First-principles data

Pa$_{2}$Fe$_{3}$Co (#166) by r2SCAN -> largest atomic moment 2.44 μB, magnetisation 0.10 T, size of the spin polarisation at Fermi level 1 %
PtAl2V2Te7 (R3m) by r2SCAN+D4 -> largest atomic moment 2.48 μB, magnetisation 0.00 T, lead of parallel spins over the best other order -94.8 meV per magnetic atom
NbNF (I41md) by r2SCAN -> largest atomic moment 0.44 μB, magnetisation 0.27 T, lead of parallel spins over the best other order 11 meV per magnetic atom
Fe$_{2}$Co$_{3}$ (#139) by r2SCAN -> largest atomic moment 3.03 μB, magnetisation 2.34 T, size of the spin polarisation at Fermi level 38 %, lead of parallel spins over the best other order 137 meV per magnetic atom
FeGaN$_{2}$ (#122) by r2SCAN+rVV10 -> largest atomic moment 3.36 μB, magnetisation 0.00 T, lead of parallel spins over the best other order -565 meV per magnetic atom
MnV2F6 (P42/mnm) by r2SCAN+U -> largest atomic moment 4.26 μB, magnetisation 0.10 T, lead of parallel spins over the best other order -7 meV per magnetic atom
CuTiO3 (Cc) by r2SCAN+U -> largest atomic moment 0.70 μB, magnetisation 0.00 T, lead of parallel spins over the best other order -8 meV per magnetic atom
Co$_{3}$Mn$_{10}$N$_{13}$ (#160) by r2SCAN -> largest atomic moment 3.36 μB, magnetisation 0.00 T, size of the spin polarisation at Fermi level 0.00 %, lead of parallel spins over the best other order -80 meV per magnetic atom
TiFe3Co8Si4 (Pm-3m) by r2SCAN -> largest atomic moment 3.11 μB, magnetisation 1.31 T, size of the spin polarisation at Fermi level 98 %, lead of parallel spins over the best other order 127 meV per magnetic atom
Zn$_{2}$MnF$_{6}$ (#12) by r2SCANh (remark: the magnetic order is undecided) -> largest atomic moment 4.26 μB, magnetisation 0.00 T
NiMoN$_{2}$ (#194) by r2SCAN -> largest atomic moment 1.37 μB, magnetisation 0.00 T, size of the spin polarisation at Fermi level 0.00 %, lead of parallel spins over the best other order -114 meV per magnetic atom
Cs$_{5}$Co$_{9}$ZnAs$_{10}$ (#82) by r2SCAN -> largest atomic moment 1.30 μB, magnetisation 0.00 T, size of the spin polarisation at Fermi level 0.00 %, lead of parallel spins over the best other order -15 meV per magnetic atom
Mg$_{2}$Ta$_{2}$V$_{2}$O$_{9}$ (#165) by r2SCAN -> largest atomic moment 1.95 μB, magnetisation 0.00 T, lead of parallel spins over the best other order -253 meV per magnetic atom
BaPdF$_{4}$ (#36) by r2SCAN+rVV10 -> largest atomic moment 1.30 μB, magnetisation 0.00 T, lead of parallel spins over the best other order -158 meV per magnetic atom
PbBiMnO$_{4}$ (#55) by r2SCAN -> largest atomic moment 3.26 μB, magnetisation 0.00 T, lead of parallel spins over the best other order -52 meV per magnetic atom
LiFeAl$_{4}$O$_{8}$ (#216) by r2SCAN+U -> largest atomic moment 3.88 μB, magnetisation 0.00 T, lead of parallel spins over the best other order -19 meV per magnetic atom